Simulation summary

Y5As in R-3m by PBEsol => energy of formation -0.4 eV/atom
PtTe2O6F2 in P-3 by r²SCAN+rVV10 => energy of formation -1.0 eV/atom
PtWS4 in C2/m by r²SCAN+rVV10 => energy of formation -0.4 eV/atom
Ni5Au3 in No. 65 by MS-B86bl (remark: doubtful: it includes the strain energy of another functional's geometry) => energy of formation 0.1 eV/atom
Cr2NiB2 in No. 71 by RPA@r²SCAN => energy of formation -0.3 eV/atom
Cu2ZnZrSe3Te in No. 8 by r2SCAN (remark: doubtful: it includes the strain energy of another functional's geometry) => energy of formation -0.7 eV/atom
YAu2Sn2 in No. 129 by r2SCAN => energy of formation -0.5 eV/atom
Ir4CuZnGa2 in P4/mmm by r2SCAN => energy of formation -0.3 eV/atom
CsGeI2Br in No. 47 by PBEsol => energy of formation -1.1 eV/atom
Cd5OS4 in No. 119 by MACE-MPA-0 (machine-learned potential) => energy of formation -0.7 eV/atom
MgWMn2B4 in Pmmm by OFR2 => energy of formation -0.3 eV/atom
WRu2Ni in No. 123 by MACE-MPA-0 (machine-learned potential) => energy of formation 0.0 eV/atom
Co2RhNi2Al5 in No. 99 by PBEsol => energy of formation -0.7 eV/atom
SnGeSb in P-3m1 by LAK (remark: doubtful: it includes the strain energy of another functional's geometry) => energy of formation 0.1 eV/atom
SnWSSe3 in Pm by r²SCAN+rVV10 => energy of formation -0.4 eV/atom
TaNbW2Co8 in No. 156 by BEEF-vdW => energy of formation 0.0 eV/atom